When a rearranged form of bare C54-TiSi2(001), after adsorbing 5.1 S per nm² (1.57 nm² cell) is calculated with r2SCAN+rVV10 (remark: a rebuilt layer, which a real surface needn't reach), the work function is 4.60 eV and the change in work function from the unmodified surface is 0.09 eV.
We ran r2SCAN+rVV10 on r2SCAN geometries on an extra iridium atom in porous organosilicate glass (SiCOH) with a 2:3 methyl-to-Si ratio (charge +2, Fermi level at mid-gap, mean over cells' lowest sites) (remark: not checked against measurements; the glass is a bond-switching model) and found that its solution energy (against bulk Ir) is 8.14 eV and its solution energy (against a free Ir atom) is 0.57 eV.
When an F atom (in C4F6; bonded to C; F-C 1.34 Å; one of 3 alike) of reacted hexafluorobutadiene (rearranged) on bare TiO2 anatase (101) surface (coverage 0.86 per nm²) is calculated with r2SCAN+rVV10 (remark: other products may be lower), the height above the adsorbate-free surface's top heavy atom is 2.8 Å.
When the (B_Al–Y_Al) defect complex in 2H-AlN (charge +1, spin 1/2, about Cs symmetry, nucleus: Y with 5 N at 2.15 to 2.96 Å, part of the defect, 2.96 Å from the atom with the most spin) is calculated with r2SCAN on HSE06 geometries (remark: the isotropic part lacks core polarization), the isotropic ⁸⁹Y hyperfine coupling a is 0.99 MHz and the axial ⁸⁹Y hyperfine coupling b (A∥ = a + 2b) is -0.54 MHz.
We ran HSE06 hybrid DFT on the (F_O–Hf_Al) defect complex in sapphire (Al2O3) (in its lowest form at each charge) (remark: the supercell may bias an open shell's anisotropy; not checked against measurements) and found that its change in formation energy at a hydrostatic volume change of -1.5% (charge +1, Fermi level at the valence band top) is 334 meV, its change in formation energy at a hydrostatic volume change of +1.5% (charge +1, Fermi level at the valence band top) is -327 meV, its change in formation energy at -2% biaxial strain in the (001) plane (charge +1, Fermi level at the valence band top) is 598 meV, its change in formation energy at +2% biaxial strain in the (001) plane (charge +1, Fermi level at the valence band top) is -428 meV, its change in formation energy at -1% strain under uniaxial stress along [100] in the most favourable orientation (charge +1, Fermi level at the valence band top) is 65 meV and its change in formation energy at +1% strain under uniaxial stress along [100] in the most favourable orientation (charge +1, Fermi level at the valence band top) is -130 meV.
When the band of the skeletal bend at Y bonded to six O (mixed with the skeletal bend at Si bonded to three C and O; one mode per cell) at the reacting site after the step O-H* + SiMe3(NMe2) → O-SiMe3* + HNMe2 on hydroxylated bixbyite-type Y2O3(111) (3.1 bridging OH nm⁻²) (1.9 nm² cell) is calculated with rev-vdW-DF2 (remark: such values missed their lab check in r2SCAN+rVV10; the product may have lower forms; less sure, as it couples to atoms that were held), the harmonic wavenumber is 306 cm-1.
We ran optB88-vdW//rev-vdW-DF2 on the reaction SiHCl3* → SiHCl2* + Cl* on Si-terminated TaSi2(10-12) precovered with 7.9 Cl per nm² (1.53 nm² cell) (remark: the same calculation in rev-vdW-DF2 missed its lab check on clean surfaces' barriers; the layer has a lower arrangement that the search missed; the surface itself rearranges; counts from the reactant's rearranged layer; the top may be too high, as its layer is in a higher form than the reactant's; may include a further rebuilding of the surface; it binds differently on the clean surface) and found that its energy of the transition state less that on the clean surface, both relative to the gas is 1.40 eV.
We ran PBEsol on r2SCAN geometries on vacancy-assisted Pd migration in VN (P-6m2, no. 187) (on V's site, paired with a vacancy of V) (remark: not checked against measurements; a structure wasn't relaxed in its final electronic state) and found that its solute-vacancy binding energy (positive if they attract) is 0.77 eV.
We ran HSE06 ΔSCF on r2SCAN+rVV10 geometries on a Cl atom (bonded to W; accepting an H bond from O; one of 2 alike) of intact adsorbed WCl5 on low-cristobalite SiO2 (101) facet terminated by single silanols at 4.9/nm² (coverage 0.61 per nm²) (remark: its lab check passed, but had no case like this) and found that its core-level Cl 2p3/2 binding energy (from the vacuum level of the adsorbate-free surface, calibrated to one measured line) is 204.42 eV.
When an ordered monolayer of the alcohol C10H5F17O (R-OH → RO* + H*, R = 1H,1H,2H,2H-perfluorodecyl, H* on a surface anion) on clean (100) facet of MgO (2.84 molecules per nm², 1 per cell) is calculated with BEEF-vdW on rev-vdW-DF2 geometries (remark: not checked against measurements; protons moved, so the layer isn't quite the equation's product), the reaction energy per molecule (from the uncoated surface and the gas, negative if favourable) is -1.31 eV.
We ran LAK on r2SCAN geometries on an O atom (bonded to 2 Ga and 1 Zn; 2.40 Å from the defect) at interstitial H (charge -1; as H on metal; nearest metals Ga at 1.6 Å, Ga at 2.5 Å, Zn at 2.6 Å, Ga at 2.9 Å and Ga at 3.1 Å) in amorphous Ga-Zn oxide (Ga:Zn = 2:1) (remark: such values missed their lab check; a learned potential made the glass; usually not the lowest form at this charge) and found that its quadrupole coupling C_Q of ¹⁷O is 5.44 MHz.
When a w-Al0.86Sc0.14N(0001) capacitor (Rh(111) electrodes, shorted, V = 0) (8 cation planes thick, ordered alloy with zigzag chains of the rarer cation, fcc Rh strained to fit the film, abrupt single-domain model, planes counted from the interface that the polarization points away from) is calculated with r2SCAN+rVV10 (remark: not checked against measurements), the out-of-plane polar cation-anion offset in cation plane 7 is 0.57 Å and the out-of-plane polar cation-anion offset in cation plane 8 is 0.60 Å.